DFT results

Task: estimate the LDA result for an ultrathin sheet of As2SSe2 (R-3m) (3 layers).
Answer: ionisation energy 5.4 eV